DFT-r2SCAN gives CuGa3As2Se2 [P-4m2] (remark: doubtful: the gap is so narrow that the bands may be inverted) a hole mass (harmonic mean over directions) of 0.129 m_e.
DFT-r2SCAN gives Li3Ga [Fm-3m] (on the lattice of Li3Au) (remark: doubtful: two programs disagree under PBEsol) an electron-phonon coupling constant λ of 0.596.